MoBr3(ads) on hex. MoSi2(10-11) (Si-term.); optB88-vdW//rev-vdW-DF2 (remark: the same calculation in rev-vdW-DF2 missed its lab check; the surface itself rearranges; some starts fell apart, so it may be short-lived); adsorbate binding energy (negative = attractive) -3.99 eV; E_form (ref. Mo(s), HBr(g), H2(g)) -3.42 eV
clean silicon (001) surface with the 2×1 reconstruction, reaction Si3H8(g) → SiH(SiH3)2* + H* (dissociative adsorption) at facing atoms of two dimer rows (bare Si and bare Si), lateral cell size 2.36 nm²; r²SCAN+rVV10; ZPE correction to E_ads (before reaction) 0.00 eV
antipolar orthorhombic (Pbca) HfO2 with S on 6.25% of the anion sites, stress-free, Hf32O60S4 cell; HSE06 on r²SCAN+rVV10 geometries (remark: not checked against measurements); E_HOMO − E_HOMO(polar Pca2_1 phase), anion-aligned -0.22 eV; conduction band minimum relative to that of the polar Pca21 phase (aligned at the anions) -0.24 eV
the aqueous cleavage of the Si-Ge bond of SiH2(GeH3)-GeH3 (a cluster model of SiGe) by F⁻, 1 further explicit water, etchant at 1 mol/L, associative path; r²SCAN-D4/SMD//B3LYP-D4 (remark: this method missed its lab check; with so few waters the separated reactants lie too high, so the etchant seems too reactive); relative Gibbs energy of the pre-reactive complex (25 °C, separated reactants as zero) 26.8 kJ mol⁻¹; relative Gibbs energy of TS1 (Si-F formation, 25 °C, separated reactants taken as zero) 27.9 kJ mol⁻¹; free energy of intermediate 1 (adduct) at 25 °C with respect to the separated reactants 2.4 kJ mol⁻¹; relative free energy of the bond-cleaved second intermediate bearing a new group on its center (25 °C, sum of isolated reactants set to zero) 24.7 kJ mol⁻¹; relative Gibbs energy of IM3 at 25 °C (bond broken, new group bound to the center, separated reactants = 0) 29.4 kJ mol⁻¹; Gibbs free energy of the fourth transition state (H transfer) relative to the separated reactants at 25 °C 31.9 kJ mol⁻¹
OH-terminated monoclinic ZrO2(-111) (4.5 bridging OH nm⁻²), band of the O-H stretch of OH bonded to Hf and Zr (one mode per cell) at the reacting site after the step O-HfCl3* + H2O → O-HfCl2(OH)* + HCl (earlier: HfCl4 binds at O-H and loses Cl as HCl), A_cell = 1.3 nm²; rev-vdW-DF2 (remark: not checked against measurements; the product may have lower forms); IR intensity per cell with the field normal to the surface 1.7 km/mol
clean Ge(001)-2×1, band of the symmetric P-H stretch of PH2 bonded to Ge (one mode per cell) at the reacting site after the step PH3(g) → PH2* + H* (at the two atoms of one dimer (bare Ge and bare Ge)), 2.6 nm² cell; rev-vdW-DF2 (remark: the product may have lower forms); avg. bond length (stretching bonds) 1.438 Å
non-crystalline In-Ga oxide of metal composition In:Ga = 1:1, O atom (bonded to 2 In and 1 Ga; 2.74 Å from the defect) at interstitial H (charge +1; as a hydroxyl; nearest metals Ga at 2.4 Å, Ga at 2.4 Å, In at 2.8 Å, In at 2.9 Å and Ga at 3.0 Å); DFT (r2SCAN) (remark: not checked against measurements; a learned potential made the glass; includes a lasting rearrangement of the glass; without the cell's charged background, about 0.2 eV higher per unit of positive charge; with the core hole its sign may differ); O 1s BE shift (initial state only) vs. mean O BE of the defect-free film -0.20 eV; O 1s BE shift (initial state only, same atom, defective minus pristine) 0.23 eV
aqueous [Hf(C6H5O3)(OH)(H2O)4]²⁺, pentagonal bipyramidal, singlet, ligand bound by 1 carbonyl O and 1 phenolic O; ligand, in any protonation state: maltolate; ωB97M-V/SMD//B3LYP-D4 with no outer waters; Hf–O (ligand phenolic) Wiberg bond order 0.60; Wiberg bond order from Hf to the ligand's carbonyl O 0.49; hafnium–hydroxo Wiberg bond order (WBO) 1.05; lowest Hf–OH2 Wiberg bond index 0.34; Hf–H₂O Wiberg bond order (highest value) 0.38
wet-etch step in which H3PO4 in water breaks the Sc-N bond of the ScN cluster model ScF2(H2O)-NHSc(OH)2(H2O), extra explicit waters: 3, etchant: 1 M, path: new group binds to the metal first; ωB97M-V/SMD//B3LYP-D4 (remark: this method missed its lab check; includes the metal's uptake of water; the metal may hold too few waters; forms with a further bridge, which can be much lower, were left out); reactant complex (RC) electronic energy relative to infinitely separated reactants -201.4 kJ mol⁻¹; electronic energy of the Sc–O bond-forming first transition state with respect to the separated reactants -198.0 kJ mol⁻¹; electronic energy of the intermediate (bond intact, new non-water ligand on the metal) relative to separated reactants -245.7 kJ mol⁻¹; electronic energy of TS2 (Sc-N bond cleavage and H transfer) relative to the separated reactants -184.3 kJ mol⁻¹; electronic energy of the post-reaction complex with respect to the separated reactants -293.9 kJ mol⁻¹
amorphous Ga-Zn oxide (Ga:Zn = 2:1), O atom (bonded to 2 Ga and 1 Zn; 3.53 Å from the defect) at interstitial H (charge -1; as a hydroxyl; nearest metals Ga at 2.4 Å, Zn at 2.6 Å, Zn at 2.7 Å, Zn at 3.1 Å and Ga at 3.2 Å); DFT (r2SCAN) (remark: not checked against measurements; a learned potential made the glass; metals trap two of the electrons; without the cell's charged background, about 0.2 eV higher per unit of positive charge; with the core hole its sign may differ); O 1s BE shift (initial state only) vs. mean O BE of the defect-free film 0.18 eV; O 1s BE shift (initial state only, same atom, defective minus pristine) -0.08 eV
Si dangling bond back-bonded to two Si and one O near the Al2O3/Si(001) interface, 0.6 Å into the Si from interface 1, the upper (001) face of Si against Al2O3, total charge 0, reaction: Si• + H2S → Si-SH + H; r²SCAN+rVV10 + transition-state theory with a kT/h prefactor (remark: one path at one site in one model; the bonds that change differ from those named; the released atom ends up bonded, not free; only one step of a longer route, starting from an intermediate; not checked against measurements); base-10 logarithm of the reverse rate constant (s⁻¹) including zero-point energy at 125 °C 10.8; base-10 logarithm of the reverse rate constant (s⁻¹) including zero-point energy at 400 °C 11.9
the aqueous cleavage of the Hf-O bond of HfF3-OSi(OH)3 (a cluster model of a silicate of Hf) by acid hydrolysis with H3O⁺, 3 further explicit waters, etchant at 1 mol/L, hydrolysis; ωB97M-V/SMD//B3LYP-D4 (remark: this method missed its lab check; B3LYP-D4 and ωB97M-V disagree, so the saddle may be misplaced; the metal has fewer neighbors than in many solids, so may react far more easily than its film; the metal may hold too few waters; ωB97M-V's barriers on metals are below measured ones; forms with a further bridge, which can be much lower, were left out); electronic part (gas phase) of the Gibbs activation barrier at 25 °C -20.8 kJ mol⁻¹; continuum solvation correction ΔΔG_solv to the free-energy barrier at 25 °C 26.6 kJ mol⁻¹; thermal enthalpy contribution to the Gibbs free energy of activation at 25 °C -1.2 kJ mol⁻¹; entropy correction (-TΔS) to the Gibbs activation energy at 25 °C 4.5 kJ mol⁻¹
gas-phase addition MoO2(acac)2 + BH3 → MoH(O)(BH2O)(acac)2, acac: acetylacetonate; r²SCAN-D4//ωB97X-D3(BJ) (remark: not checked against measurements); singlet TS enthalpy at 298 K with respect to the isolated reactants (step 2 of 2) -45.1 kJ mol⁻¹
bilayer of α-In2Se3-type Al2Se3 (fourfold side up) on α-In2Se3-type Al2Se3 (fourfold side down) in AbBcA AbCcA stacking, site order: bottom to top, uppercase = anion; optB86b-vdW (remark: not checked against measurements; sensitive to the choice of valence shells); E − E(AbBcA BcAaB) 78.91 meV per unit cell; interlayer gap Δz between the interfacial atomic planes 3.857 Å
a single Mo adatom on two layers of pseudomorphic Zn on Cu(100); DFT-PBEsol (remark: not checked against measurements; the search for paths was incomplete; a lower site may have been missed; the adatom is metastable, as it's lower once it enters or rearranges the surface; it may sink or react before it hops; the adatom is partly embedded, or the surface buckles under it; probably depends on the cell's size; functionals disagree on its spin; the added element's arrangement is assumed); adatom migration barrier for hopping in the most favorable direction 0.566 eV; activation energy for adatom hopping in the second easiest direction 0.566 eV; E_a (exchange mechanism, adatom with surface atom) 0.015 eV
O/Ir(100) with 3.4 O atoms nm⁻² adsorbed on the originally clean surface, A = 1.18 nm² per surface cell; r²SCAN+rVV10; mean Bader charge of added O bonded to 2 Ir -0.77 e; average O–Ir bond length of added O bonded to 2 Ir 1.905 Å
a 6-atom Sn cluster on Ru(0001), with a full layer of H in fcc hollows, unreacted with the surface; RPBE (remark: the same calculation in r2SCAN+rVV10 missed its lab check; a larger cell may hold a lower, longer shape; rests on an intact structure that is metastable against reacting with the surface); energy of the heaped or upright form relative to the flat-lying form 0.29 eV
titanium oxide (TiO2) [I4_1/amd], anatase, uniaxial-stress tensile loading along [110]; DFT (r2SCAN) (remark: past the first instability in r2SCAN); length of the most stretched Ti–O bond at 37.5% tensile strain 2.232 Å; length of the most stretched Ti–O bond at 40% tensile strain 2.260 Å; length of the most stretched Ti–O bond at 42.5% tensile strain 2.288 Å; length of the most stretched Ti–O bond at 45% tensile strain 2.316 Å; length of the most stretched Ti–O bond at 47.5% tensile strain 2.345 Å; length of the most stretched Ti–O bond at 50% tensile strain 2.374 Å
wz-Al0.67Sc0.33N:Mg,Si with 2.08% Mg and 2.08% Si as percentages of all cation sites, fully relaxed, single Al30Sc16SiMgN48 SQS; hybrid DFT (HSE06); static dielectric tensor component ε_11 = ε_22 at constant strain (3 ∥ c) 9.23; static relative permittivity ε_r along c at constant strain 12.76
(001)-oriented polar orthorhombic HfO2 (space group Pca2_1) between short-circuited (110)-oriented rhodium electrodes, 8 cation planes thick, fcc Rh strained to fit the film, abrupt single-domain model, polarization counted from cubic fluorite, polarized from bottom to top, with one O moved from the film's outermost layer into the electrode at the top interface, one per 79 Å², neutral cell, planes counted from the interface that the polarization points away from; r²SCAN+rVV10 (remark: not checked against measurements); average Bader charge of the cations in cation plane 1 2.58 e; average Bader charge of the cations in cation plane 2 2.65 e; average Bader charge of the cations in cation plane 3 2.65 e; average Bader charge of the cations in cation plane 4 2.66 e; average Bader charge of the cations in cation plane 5 2.66 e; average Bader charge of the cations in cation plane 6 2.66 e
reaction SiH4* → SiH3* + H* on Si-terminated MnP-type RhSi(011) (axes b < a < c) precovered with 4.4 PF3 per nm², lateral cell area: 1.58 nm²; harmonic transition-state theory on RPBE//rev-vdW-DF2 (remark: any barrier to entering the layer is left out; no saddle was found on the path); log10 of the unblocked reaction probability per gas-surface encounter at 300 °C (no blocking by the layer) -8.5
α-quartz SiO2(0001) with 9.7 geminal silanols per nm², after adding 2.8 HCl per nm², one impact of a neutral 25 eV Ar atom, incident along the normal, on a line that passes 1.88 Å from Cl 2.1 Å above the top and 0.48 Å from H 0.6 Å above the top, slab at 0 K, depths below the host's highest atom, negative above it; r²SCAN molecular dynamics (remark: the total energy wasn't well conserved; one trajectory, not a mean); change in potential energy ΔU at t = 365.9 fs 6.66 eV; change in potential energy ΔU at t = 446.7 fs 5.36 eV
amorphous In-Ga-Zn oxide (In:Ga:Zn = 3:2:1), In atom (bonded to 5 O at 2.08 to 2.16 Å), defect-free, quenched sample 6; LAK on r²SCAN geometries (remark: such values missed their lab check, which had only other elements; a learned potential made the glass); ¹¹⁵In nuclear quadrupole coupling constant (C_Q) -124 MHz
amorphous InGaZnO_x (In/Ga/Zn molar ratio 3/1/2), O atom (bonded to 3 In and 1 Zn; 3.95 Å from the defect) at interstitial H (charge +1; as a hydroxyl; nearest metals Zn at 2.4 Å, Zn at 2.5 Å, Zn at 2.7 Å, Zn at 2.8 Å and Ga at 3.1 Å); DFT (r2SCAN) (remark: not checked against measurements; a learned potential made the glass; without the cell's charged background, about 0.2 eV higher per unit of positive charge; with the core hole its sign may differ); O 1s BE shift (initial state only) vs. mean O BE of the defect-free film -0.18 eV; O 1s BE shift (initial state only, same atom, defective minus pristine) 0.03 eV
bare GaN (10-10) substrate, C atom (bonded to 3 H and Si; one of 3 alike) of intact adsorbed SiMe3Cl, surface coverage 1.01 nm⁻²; PBEsol ΔSCF on r²SCAN+rVV10 geometries (remark: not checked against measurements; at best metastable, as a reacted form is lower); shift of the carbon 1s binding energy from that of carbon bonded to 3 H and one Si in trimethylsilyl chloride vapour -0.54 eV
non-crystalline In-Zn oxide of metal composition In:Zn = 1:3, O atom (bonded to 1 In and 4 Zn; 3.37 Å from the defect) at an O vacancy (charge +2; the missing O was bonded to 4 Zn; nearest metals Zn at 1.9 Å, Zn at 2.1 Å, Zn at 2.4 Å, Zn at 2.9 Å and Zn at 2.9 Å); LAK on r²SCAN geometries (remark: such values missed their lab check; a learned potential made the glass); oxygen-17 quadrupolar coupling C_Q 1.18 MHz
BiSbTe3 [P2/m], Nb_Bi center, ordered alloy; r²SCAN+rVV10 with HSE06 band edges (remark: an unsure finite-size correction; a charge may not be stable; such peaks were too low in GaN; this method missed its lab check on levels); E_em (radiative h⁺ capture, initial charge 0) 0.23 eV
gaseous Mn(MeCp), name: (methylcyclopentadienyl)manganese; binary-encounter-Bethe (BEB) theory on G0W0 levels//ωB97X-D3(BJ) (remark: not checked against measurements); total EI cross section (8 eV) 0.265 Å²; total EI cross section (10 eV) 1.28 Å²; total EI cross section (12 eV) 2.33 Å²; total EI cross section (15 eV) 4.37 Å²; total EI cross section (20 eV) 8.25 Å²; total EI cross section (30 eV) 13.7 Å²
sphalerite-type CdTe, Ru_Cd center, total magnetic moment 4 μB for q = 0 and 3 μB for q = -1; hybrid DFT (HSE06); generalised configuration coordinate offset ΔQ between the 0 and -1 charge states 2.25 amu^½ Å; peak atomic displacement for the 0/-1 charge-state pair 0.05 Å
SiO2 on the polar faces of Al0.25Ga0.75N, Al atom (bonded to 1 H at 1.73 Å and 4 N at 1.93 to 1.97 Å; bonded to the added H; 4.0 Å into the Al0.25Ga0.75N from the interface at the N face (000-1) of Al0.25Ga0.75N) at interstitial H (charge -1; 4.5 Å into the Al0.25Ga0.75N from the interface at the N face (000-1) of Al0.25Ga0.75N) in a stack; PBEsol ΔSCF on HSE06 geometries (remark: atoms' shifts narrowly missed their lab check; one small model of the interface; the frozen core made Al's shifts 12% off in test molecules); Al 2p chemical shift relative to the same atom in the absence of the defect -0.67 eV; Al 2p binding-energy shift excluding final-state screening, vs. the same atom with no defect -0.61 eV; Al 2p ΔBE, final-state part (with defect minus without, same atom) -0.06 eV
polar o-HfO2 co-doped on the cation sublattice with Ca (6.25%) and Nb (12.5%), fully relaxed, single Hf26Nb4Ca2O64 SQS; r²SCAN+rVV10; Nb effective coordination number 6.3; mean bond length around Nb 2.038 Å; Hf effective coordination number 6.7; mean bond length around Hf 2.128 Å; Ca effective coordination number 6.8; mean bond length around Ca 2.292 Å
surface step Ti(CH3)Cl3* + H* → Ti(CH3)Cl2* + HCl* on the Al-terminated Al3Ti(110) surface carrying 17.1 preadsorbed H per nm², lateral cell area: 1.4 nm²; harmonic transition-state theory on r²SCAN+rVV10//rev-vdW-DF2 (remark: the same calculation in rev-vdW-DF2 missed its lab check on clean surfaces' barriers; the barrier may be too high, as the path starts above the reactants' lowest state; the surface itself rearranges; the layer rearranges into a higher form than its reference, and a lower one may exist; the search may have missed a lower arrangement of the layer; a lower path, on which other bonds change too, may exist; may be too fast, as any rise to the separated fragments isn't counted); log10 of the forward rate constant in site⁻¹ s⁻¹ at 200 °C and unit coverages -13.8; log10 of the forward rate constant in site⁻¹ s⁻¹ at 300 °C and unit coverages -9.2; log10 of the forward rate constant in site⁻¹ s⁻¹ at 400 °C and unit coverages -6.1